Computed values

AM05 run on Zn2Ge2SbP3 [C2] (remark: doubtful: it includes the strain energy of another functional's geometry) finished: alloy formation enthalpy from the I-42d parent compounds ZnGeP2 and ZnGeSb2 = 37.26 meV/atom
AM05 run on ZnGeSbP [I212121] (remark: doubtful: it includes the strain energy of another functional's geometry) finished: alloy formation enthalpy from the I-42d parent compounds ZnGeP2 and ZnGeSb2 = 64.72 meV/atom